First-principles data

We ran r2SCAN-D4//PBE0-D3(BJ) on the gas-phase reaction Sn(iPr)(NMe2)3 + HF → SnF(NMe2)3 + C3H8 (remark: not checked against measurements) and found that its enthalpy of reaction at 298 K is -97.3 kJ mol⁻¹.

When the gas-phase reaction HfCp2Cl2 + Si(OH)2(OSiH3)2 → Hf(OSi(OH)(OSiH3)2)Cp2Cl + HCl (second reactant: a molecular model of a geminal silanol; surface modeled: silica) is calculated with PW6B95-D3(BJ)//ωB97X-D3(BJ) (remark: not checked against measurements), the ΔH_rxn at 298 K is -4.1 kJ mol⁻¹.

We ran r2SCAN ΔSCF on HSE06+D3(BJ) geometries on an O atom (bonded to 2 Si at 1.62 to 1.63 Å with an angle of 132°; 7.5 Å into the amorphous SiO2 from the interface) in a stack of 1L MoS2 covered by amorphous SiO2 (remark: atoms' shifts narrowly missed their lab check; one small model of the interface) and found that its O 1s XPS peak shift towards higher binding energy from the average position inside the amorphous SiO2 is 0.14 eV.

When a pseudomorphic Pt film on Ti(0001) (2 monolayers) is calculated with r2SCAN+rVV10 (remark: the slab's magnetism may be an artefact), the work function is 5.97 eV, the shortest bond from the contact layer to a substrate Ti atom is 2.61 Å, the surface-layer spin moment per atom, magnitude, from Hirshfeld analysis is 0.00 μ_B and the d-band center of the topmost atomic layer (E_F = 0) is -1.80 eV.

We ran RPBE on one Cu atom adsorbed on two Pd monolayers grown pseudomorphically on W(110) (remark: the same calculation in r2SCAN+rVV10 missed its lab check on metal adatoms; the added element's arrangement is assumed) and found that its adsorption energy referenced to the isolated gas-phase atom (negative if bound) is -2.635 eV.

When ethanethiol adsorbed on amorphous Si3N4 with surface densities of 4.3 NH2 and 4.3 NH per nm² (1.16 nm² cell) is calculated with transition-state theory on optB88-vdW//r2SCAN+rVV10 (remark: not checked against measurements; one patch of a glass that a learned potential made; the slab has a lower form), the Arrhenius parameter E_a of molecular desorption at 250 °C is 0.64 eV, the log10 of the first-order rate constant for molecular desorption in s⁻¹ at 150 °C is 8.9, the log10 of the first-order rate constant for molecular desorption in s⁻¹ at 250 °C is 10.3, the log10 of the first-order rate constant for molecular desorption in s⁻¹ at 350 °C is 11.3 and the log10 of the first-order rate constant for molecular desorption in s⁻¹ at 450 °C is 12.0.

We ran r2SCAN on r2SCAN+rVV10 geometries on a surface Al atom (bonded to 6 Ru and 3 Al, and to O of the adsorbate; 0.1 Å above the adsorbate-free surface's top heavy atom) beside intact adsorbed COS on bare RuAl(110) surface (coverage 1.00 per nm²) (remark: at best metastable, as a reacted form is lower) and found that its atoms-in-molecules (AIM) charge on Al in the ground state is 2.00 e and its net Bader charge of the core-ionized aluminum atom, core-hole charge included is 0.86 e.

When the gas-phase electron-impact dissociative ionization ZrFCl3 + e⁻ → F⁺ + ZrCl3 + 2e⁻ is calculated with CCSD(T)//ωB97X-D3(BJ) (remark: not checked against measurements), the thermochemical reaction threshold ΔE(0 K) is 23.85 eV.

We ran r2SCAN+rVV10 on F-adsorbed Ir(111) (θ = 7.9 F/nm², initially adsorbate-free surface) (0.76 nm² cell) (remark: from a provisional projection) and found that its average F–Ir ICOHP of added F bonded to 1 Ir is -4.21 eV and its mean BO(F–Ir) by ICOBI, added F bonded to 1 Ir is 0.48.

We ran HSE on an N vacancy with added 2 H near the interface of SiO2 on GaN(1-100) (0.5 Å into the GaN from interface 1) (remark: one site in one model; the passivant doesn't stay bonded at the defect; this method missed its lab check) and found that its A_iso(69Ga) of the atom with the highest spin population, q = +2 is 1369.1 MHz.

We ran HSE on oxygen vacancy near the a-HfO2/a-InGa3Zn2O8 interface (5.5 Å into the amorphous HfO2 from interface 2, at a site bonded to 4 Hf) (remark: one site in one model; one charge is only metastable; this method missed its lab check) and found that its thermodynamic transition level ε(+1/0) relative to the valence band maximum of amorphous InGa3Zn2O8 is 3.67 eV, its E_C − E_t (+1/0, a-InGa3Zn2O8) is -0.81 eV, its thermodynamic transition level ε(+1/0) relative to the valence band maximum of amorphous HfO2 is 3.57 eV and its E_C − E_t (+1/0, a-HfO2) is 1.98 eV.

We ran r2SCAN+rVV10 on the etch step CH3F(g) → CH3 (on 1 O) + F (on 1 Sn) (CH3F breaking its C-F bond) on rutile-structured SnO2 (110) surface without adsorbates (1.29 nm² cell) (remark: sensitive to the slab's thickness) and found that its scissile F–C bond length in the transition structure is 2.10 Å and its TS imag. freq. (lower limit) is 501 cm⁻¹.

We ran PBEsol on HSE06 geometries on a substitutional Si impurity at the Al site in sapphire (Al2O3) (charge 0, spin 1/2, about C3 symmetry, nucleus: Si with 3 O at 1.73 Å, part of the defect and with the most spin) (remark: this charge is never the stable one; the isotropic part lacks core polarization) and found that its Si-29 contact hyperfine constant is -2404 MHz and its ²⁹Si anisotropic hyperfine parameter b (with A∥ = a + 2b) is -36.0 MHz.

We ran LC-ωPBE-D3(BJ)/SMD//B3LYP-D4 on the cleavage of the Si–Si bond in the Si cluster model Si(OH)F2-SiH3 by aqueous HF2⁻ (3 further explicit waters, etchant at 1 mol/L, associative path) (remark: this method missed its lab check) and found that its free energy of activation ΔG_act (25 °C, max. rise from reactants or any prior minimum) is 77.2 kJ mol⁻¹ and its log10 of the per-bond transition state theory rate in s⁻¹ at 25 °C in 1 M etchant is -0.7.

We ran HSE on O_i in a-InGaZnO4 (at a site where it rests at charge 0 as a peroxide ion, with O bonded to Ga at 2.05 Å, and O bonded to In at 2.15 Å, In at 2.21 Å, In at 2.65 Å, Fermi level at the conduction band minimum, against ½O2) (remark: a learned potential made the glass; not checked against measurements, and a related check on crystals missed; one site in one model) and found that its E^f (q = 0) is 1.05 eV and its E^f (q = -2) is -0.43 eV.

When 1/2[1-11](110) slip in Nb (space group Im-3m) (under 3% compressive strain along the plane's normal, counting the work against that constant stress) is calculated with r²SCAN, the magnitude of the slip vector is 2.861 Å.

When amorphous indium zinc oxide (In:Zn = 1:2 in atomic ratio) with interstitial oxygen (at a site where it rests at charge 0 as a peroxide ion, with O bonded to In at 2.18 Å, In at 2.23 Å, In at 2.32 Å, and O bonded to Zn at 2.02 Å, Zn at 2.05 Å, Zn at 2.27 Å, Fermi level at the conduction band minimum, against ½O2) is calculated with HSE (remark: a learned potential made the glass; not checked against measurements, and a related check on crystals missed; one site in one model), the E^f (q = -2) is -0.36 eV.

When HfCl4 adsorbed on a full inhibitor layer of butanethiol (bound by BuSH → C4H9S* + ½ H2; 6.1 per nm²) on clean Co(0001) surface (1.47 nm² cell) is calculated with optB88-vdW//r2SCAN+rVV10 (remark: not checked against measurements), the adsorption energy of the intact molecule, negative when bound is -0.40 eV.

We ran RPBE//r2SCAN+rVV10 on the reaction O-H* + AlMe3 → O-AlMe2* + CH4 (first ligand exchange) on amorphous Ta2O5 with 4.7×10¹⁴ OH/cm² (1.27 nm² cell) (remark: not checked against measurements; one patch of a glass that a learned potential made) and found that its adsorption energy of the reactant before it reacts (negative values mean binding) is -0.49 eV, its reaction energy with both reactants and products at infinite separation is -2.03 eV, its reaction energy at the most stable site found, from separated reactants to separated products is -2.56 eV, its E_rxn with the gaseous product still adsorbed, relative to the separated reactants is -1.93 eV and its ΔE_des of the gaseous product is -0.10 eV.

When Au at a substitutional site paired with the F interstitial in diamond cubic Si (charge -1, spin 1/2, about Cs symmetry, nucleus: Si with 4 Si at 2.34 to 2.37 Å, 5.93 Å from the atom with the most spin, mean of 2 alike) is calculated with DD-PBE0 on HSE06 geometries (remark: sensitive to the k-mesh), the net unpaired spin inside the atomic Voronoi polyhedron is 0.031 electrons.

When an ordered monolayer of the carboxylic acid C12H25NO2 (R-COOH → RCOO* + ½ H2, R = 11-aminoundecyl) on bare Cu(111) surface (5.21 molecules per nm², 2 per cell) is calculated with optB88-vdW on rev-vdW-DF2 geometries (remark: this kind of calculation missed its lab check; such changes were mostly too negative; noisy by about 0.05 eV), the work function shift ΔΦ on coating is -0.56 eV.

We ran r2SCAN+rVV10 on Mo(110) with Ge in a quarter of its top layer (remark: the added element's arrangement is assumed) and found that its Mo d-band center relative to E_F, topmost layer is -0.21 eV.

We ran ωB97M-V//r2SCAN+rVV10 on tetrakis(dimethylamido)hafnium adsorbed on a full inhibitor layer of hexamethyldisilazane (bound by SiMe3(NHSiMe3) + H* → SiC3H9* + SiC3H11N; 2.5 per nm²), less one molecule per cell, on amorphous HfO2 with 6.7 OH per 100 Å² of surface (1.19 nm² cell) (remark: not checked against measurements; one patch of a glass that a learned potential made) and found that its adsorption energy of the intact molecule, negative when bound is -1.14 eV.

We ran optB88-vdW//rev-vdW-DF2 on the reaction AlH2* → AlH* + H* on Rh(111) (remark: the same calculation in rev-vdW-DF2 missed its lab check; a bond is so stretched that an adsorbate may be little more than its pieces) and found that its activation energy from the adsorbed reactant is 0.04 eV.